With PBEsol, we obtain for Ge2HfSi2Ti(110) surface (F222) (6.5 Å thick) a work function φ of 4.57 eV. With rev-vdW-DF2, we obtain for a 2D slab of Fe2SeTe (P4mm) (1L nanosheet) (remark: doubtful) a work function φ of 4.42 eV. With PBEsol, we obtain for a (001) film of SnSb (about 9 Å thick, with Ga for the outermost Sn) a work function φ of 4.63 eV. With RPBE, we obtain for HfSi2Ti(100) surface (Pmn21) (3.7 Å thick) a work function φ of 3.81 eV. Calculations on a 2D slab of NbS2 (niobium disulfide) (R-3m) (N = 3 layers) with LDA yield a work function φ of 5.59 eV. Calculations on Al2CuMn(110) surface (P4/mmm) (5.9 Å thick) with r2SCAN yield a work function φ of 4.70 eV. With PBE, we obtain for a (111)-oriented slab of Ta (tantalum) (thickness ≈ 10 Å, Au substituted for the outermost Ta) a work function φ of 4.60 eV. Calculations on a (111)-oriented slab of TiH2 (titanium hydride) (thickness ≈ 10 Å, Cl substituted for the outermost H) with PBEsol yield a work function φ of 3.87 eV.